Calculated properties

1. clean Si(100)-p(2×2) surface with asymmetric dimers, surface Si atom (bonded to 3 Si, and to Mo of the adsorbate; 0.1 Å below the adsorbate-free surface's top heavy atom) beside reacted Mo(CO)6 (split into C5MoO5 (on Si) and CO (on Si)), 0.85 nm⁻² coverage: r²SCAN+rVV10 (remark: other products may be lower) shortest Si–Si bond 2.38 Å, d_max(Si–Si) 2.44 Å, substrate–adsorbate bond distance d(Si–Mo) 2.64 Å